| compound | case | functional | remark | vibrational frequency of Ar in the fixed host (lowest of three modes) [cm⁻¹] | vibrational frequency of Ar in the fixed host (middle of three modes) [cm⁻¹] | vibrational frequency of Ar in the fixed host (highest of three modes) [cm⁻¹] |
|---|---|---|---|---|---|---|
| additional Ar atom in a-Ti35Si22N43 | in one cell, at the most stable site, with nearby atoms N 2.68, N 2.69, Ti 2.69, N 2.74, Ti 2.97, N 3.01, Ti 3.01, Ti 3.03, N 3.04, N 3.05, Ti 3.05, Ti 3.44 Å away | r2SCAN | a most stable site has a host atom moved to another place, and a lower one may have been missed; a learned potential made the glass | 147 | 205 | 236 |